Calculated properties

Al2Se5 (C2/m), sheet, 1 layer | N12-SX | electron affinity: 3.43 eV
CaAg2SnS4(100) slab (I-42m), film thickness 15.3 Å | DFT-HSE06 | electron affinity: 4.08 eV